Simulation summary

Mo2S3Se [Pmn2_1] / r²SCAN+rVV10 (remark: doubtful: it includes the strain energy of another functional's geometry) / energy relative to the Pmm2 ordering -0.854 meV per atom
barium scandium tantalum oxide Ba2ScTaO6 [P4/mmm], P4/mmm-ordered, unlike-pair fraction 33% / GGA-PBEsol / energy relative to the Pmm2 ordering 0.062 meV per atom
barium strontium titanium oxide BaSrTi2O6 [Fm-3m] / optB88-vdW (remark: doubtful: the cells may differ in a second way, such as a distortion that only some of them made, so their differences needn't come from the stated change) / energy relative to the Pmm2 ordering 9.413 meV per atom
yttrium scandium aluminum nitride YSc2AlN4 [Pmmm] / GGA-PBEsol / energy relative to the Pmm2 ordering -53.27 meV per atom
Al4PAs2Sb [Aem2] / PBE0 (remark: doubtful: it includes the strain energy of another functional's geometry) / energy relative to the Pmm2 ordering 4.013 meV per atom
Pb4SSeTe2 [Pmmm] / PET-OMat-S (machine-learned potential) / energy relative to the Pmm2 ordering 28.64 meV per atom
InGaAsSb [I-4m2] / r²SCAN / energy relative to the Pmm2 ordering 3.691 meV per atom
GaAlPBi [P1] / HSE (remark: doubtful: it includes the strain energy of another functional's geometry) / energy relative to the Pmm2 ordering 6.129 meV per atom
HgCdSeTe [Pm] / GGA-PBEsol / energy relative to the Pmm2 ordering -1.107 meV per atom
potassium lanthanum titanium oxide KLaTi2O6 [Fm-3m] / BLYP / energy relative to the Pmm2 ordering 54.87 meV per atom
tantalum molybdenum arsenide TaMo3As4 [P-6m2] / GGA-PBEsol (remark: doubtful: it includes the strain energy of another functional's geometry) / energy relative to the Pmm2 ordering -11.25 meV per atom
niobium vanadium nitride NbVN2 [Cm] / rev-vdW-DF2 (remark: doubtful: it includes the strain energy of another functional's geometry) / energy relative to the Pmm2 ordering -9.731 meV per atom
tantalum niobium phosphide TaNbP2 [Cm] / r²SCAN (remark: doubtful: it includes the strain energy of another functional's geometry) / energy relative to the Pmm2 ordering 0.060 meV per atom
In4PAs3 [Amm2] / r²SCAN (remark: doubtful: it includes the strain energy of another functional's geometry) / energy relative to the Pmm2 ordering 1.590 meV per atom
magnesium mercury zinc selenide MgHg2ZnSe4 [C2] / GGA-PBE (remark: doubtful: it includes the strain energy of another functional's geometry) / energy relative to the Pmm2 ordering 0.072 meV per atom
scandium indium gallium nitride Sc2InGaN4 [Pmmm] / DFT-LDA / energy relative to the Pmm2 ordering 13.25 meV per atom